First-principles data

compound, symmetry, case, theory, result
VWIrPt, Pmmm, -, DFT (r2SCAN), density ρ 17.91 g/cm3; average nearest-neighbour interatomic distance 2.716 angstrom; cell length a 3.817 angstrom; lattice parameter b 3.866 angstrom; length of lattice vector c 3.909 angstrom; average distance from the Pt site to its 12 nearest neighbors 2.732 angstrom
Cs2AgAs, Cmcm, (001) in-plane biaxial strain of +1.5%, DFT (PBEsol), atomic volume 35.6 Å3/atom